Simulation summary

[PBEsol] Cd5ZnSe3S3 (space group #6): hole mass (harmonic mean over directions) = 0.212 m_e, shear modulus (Hill average) = 18.05 GPa, Young's modulus (Hill average) = 49.12 GPa, highest zone-centre vibration of the computed cell = 299.5 cm⁻¹, Poisson's ratio (Hill average) = 0.360, longitudinal speed of sound in a polycrystal = 3.981 km/s
[MS-PBEl] CoTi2, slab model of the (001) surface, ~10 Å slab cut parallel to the {100} planes of the cubic parent structure: calculated band gap = 0.00 eV
[HSE06] GaCu4P10 (space group #160), neutral native Cu interstitial, 30-atom supercell, referenced to the pure elements (remark: doubtful: it includes the strain energy of another functional's geometry): defect formation energy = -0.35 eV
[HSE12] Pd3Te2 (space group Ibam), (010) surface, 5.5 Å film (remark: doubtful: it includes the strain energy of another functional's geometry): surface energy = 0.46 J/m2
[r²SCAN] alpha-zirconium monosilicide(110) surface, 8.3-Å-thick slab: surface energy = 1.87 J/m2
[r²SCAN] Pt3CaP(100) surface (space group #107), 4.0-Å-thick slab: work function = 3.78 eV
[PET-OMat-S (machine-learned potential)] Mg3HfPd4 (space group P4/mmm), (110) surface, 6.9 Å film: surface energy = 1.12 J/m2
[HSEsol] CdSn3Se4 (space group P4/mmm): density of states within about 0.4 eV of the Fermi level = 0.065 states/eV per atom